Computed values

compound & case & method & remark & ΔG(separated reactants → product complex) at 25 °C [kJ/mol] \\
\hline
aqueous-phase reaction of HF$_2$⁻ with Si(OH)$_3$-SiF$_3$ (Si cluster model) that breaks the Si-Si bond & 3 further explicit waters, etchant at 1 mol/L, associative path & ωB97M-V/C-PCM//B3LYP-D4 & this method missed its lab check & -117.0 \\
breaking of the Ge-Si bond in a cluster model of SiGe, Ge(SiH$_3$)(OH)F-SiH$_3$, on reaction with OH⁻ in the aqueous phase & 3 further explicit waters, etchant at 1 mol/L, associative path & LC-ωPBE-D3(BJ)/SMD//B3LYP-D4 & this method missed its lab check & -41.9 \\
the aqueous cleavage of the Sn-O bond of Sn(OH)3-OZn(OH)(H2O)2 (a cluster model of an oxide of In, Ga, Zn or Sn, such as IGZO or ITO) by oxalic acid & 3 further explicit waters, etchant at 1 mol/L, a path on which the metal first binds the new group & LC-ωPBE-D3(BJ)/SMD//B3LYP-D4 & this method missed its lab check; includes the metal's uptake of water; the metal may hold too few waters; forms with a further bridge, which can be much lower, were left out & -166.6 \\
aqueous cleavage of the Si-O bond of Si(OH)3-OGe(OH)3 (a cluster model of SiGe's oxide) by HF with HCl & 3 further explicit waters, etchant at 1 mol/L, its parts already together, associative path & LC-ωPBE-D3(BJ)/SMD//B3LYP-D4 & this method missed its lab check & 0.8 \\